First-principles data

r²SCAN+rVV10 predicts that the antipolar Pbca phase of HfO2 with Al substituted on 6.25% of the cation sites and 1.56% of the O sites vacant for charge compensation (clamped to the polar phase's (111) plane at +1% biaxial strain, in its own lowest orientation, one quasi-random Hf30Al2O63 cell) has a volume/cation of 32.90 Å^3 and a σ∥ (mean in-plane stress, tensile positive) of 4.2 GPa.

r²SCAN+rVV10 gives Ba-doped m-Hf0.5Zr0.5O2 (P21/c), 3.12 cat% Ba, with 1.56% compensating O vacancies (clamped to the polar phase's (111) plane at -1% biaxial strain, in its own lowest orientation, one quasi-random Zr16Hf15BaO63 cell) (remark: the monoclinic phase is strongly distorted) a volume/cation of 35.11 Å^3 and a σ∥ (mean in-plane stress, tensile positive) of 0.0 GPa.

r²SCAN+rVV10 predicts that layered hexagonal (held flat) Al0.67Sc0.33N with La on 16.7% of the cation sites (clamped to the wurtzite phase's (0001) plane at -3% biaxial strain, one quasi-random Al24Sc16La8N48 cell) has a volume/cation of 25.44 Å^3, an axial ratio c/a of 1.614 and a σ∥ (mean in-plane stress, tensile positive) of -14.0 GPa.

r²SCAN+rVV10 gives antipolar orthorhombic (Pbca) Hf0.5Zr0.5O2 doped with 6.25 cat.% Ce (clamped to the polar phase's (001) plane at -1% biaxial strain, in its own lowest orientation, one quasi-random Hf15Zr15Ce2O64 cell) a volume/cation of 33.48 Å^3 and a σ∥ (mean in-plane stress, tensile positive) of -3.2 GPa.

r²SCAN+rVV10 gives polar orthorhombic (Pca21) HfO2 with Ti on 18.8% of the cation sites (stress-free, one quasi-random Hf26Ti6O64 cell, uniform polarization reversal through the tetragonal structure) (remark: the tetragonal structure is distorted) a V‡ per cation site of 32.76 Å^3 and a calculated bandgap energy (at the transition state) of 3.25 eV.

r²SCAN+rVV10 gives wurtzite GaN with In on 8.33% of the cation sites (stress-free, one quasi-random Ga44In4N48 cell, lowest unconstrained path found for polarization reversal in 48 formula units) a V‡ per cation site of 23.80 Å^3, a c/a at the transition state of 1.642 and a calculated bandgap energy (at the transition state) of 1.93 eV.

r²SCAN+rVV10 gives tetragonal (P42/nmc) HfO2 with N on 3.12% of the anion sites and F on 3.12% of the anion sites (stress-free, Hf32O60N2F2 cell) (remark: the tetragonal cell is distorted, and is tetragonal only on average) a volume/cation of 33.33 Å^3.

r²SCAN+rVV10 predicts that wurtzite AlN co-doped with Zn (16.7% of cation sites) and Ti (16.7% of cation sites) ((0001) film at +3% biaxial strain, one quasi-random Al32Zn8Ti8N48 cell) has a volume/cation of 22.49 Å^3, an axial ratio c/a of 1.501, a mean wurtzite internal parameter u of 0.3955 and a σ∥ (mean in-plane stress, tensile positive) of 10.1 GPa.

r²SCAN+rVV10 predicts that antipolar orthorhombic (Pbca) Hf0.5Zr0.5O2 doped with 6.25 cat.% Ge (stress-free, one quasi-random Hf15Zr15Ge2O64 cell) has a volume/cation of 32.92 Å^3.

r²SCAN+rVV10 predicts that indium-doped wurtzite GaN (33.3% of cation sites) ((0001) film at +3% biaxial strain, one quasi-random Ga32In16N48 cell) has a volume/cation of 26.19 Å^3, an axial ratio c/a of 1.547, a mean wurtzite internal parameter u of 0.3863 and a σ∥ (mean in-plane stress, tensile positive) of 9.9 GPa.

r²SCAN+rVV10 gives rock salt Ga0.75Sc0.25N with B on 4.17% of the cation sites (stress-free, one quasi-random Ga34Sc12B2N48 cell) a volume/cation of 19.88 Å^3.

r²SCAN+rVV10 predicts that monoclinic (P21/c) ZrO2 with Ce on 6.25% of the cation sites (clamped to the polar phase's (111) plane at +1% biaxial strain, in its own lowest orientation, one quasi-random Zr30Ce2O64 cell) has a volume/cation of 33.98 Å^3 and a σ∥ (mean in-plane stress, tensile positive) of -4.2 GPa.

r²SCAN+rVV10 predicts that m-phase Hf0.5Zr0.5O2 with P21/c symmetry (clamped to the polar phase's (101) plane at -2% biaxial strain, in its own lowest orientation, one quasi-random Hf16Zr16O64 cell) (remark: the monoclinic phase is strongly distorted) has a volume/cation of 34.93 Å^3 and a σ∥ (mean in-plane stress, tensile positive) of -1.1 GPa.

r²SCAN+rVV10 predicts that charge-compensated Ca-doped tetragonal HfO2 (P42/nmc) with Ca on 3.12% of cation sites and vacancies on 1.56% of O sites (clamped to the polar phase's (001) plane at 0% biaxial strain, in its own lowest orientation, one quasi-random Hf31CaO63 cell) has a volume/cation of 33.26 Å^3 and a σ∥ (mean in-plane stress, tensile positive) of 0.4 GPa.

r²SCAN+rVV10 gives polar orthorhombic (Pca21) ZrO2 with Ti on 12.5% of the cation sites ((001) film at +2% biaxial strain, one quasi-random Zr28Ti4O64 cell) (remark: the polar phase is strongly distorted) a volume/cation of 34.45 Å^3, a d_polar, anion average, referenced to fluorite sites of 0.195 Å and a σ∥ (mean in-plane stress, tensile positive) of 5.6 GPa.

r²SCAN+rVV10 predicts that polar orthorhombic (Pca21) ZrO2 with Al on 6.25% of the cation sites and compensating vacancies on 1.56% of the O sites (clamped to the polar phase's (111) plane at -1% biaxial strain, in its own lowest orientation, one quasi-random Zr30Al2O63 cell) (remark: the best-oriented polar phase is strongly distorted) has a volume/cation of 33.32 Å^3 and a σ∥ (mean in-plane stress, tensile positive) of -3.0 GPa.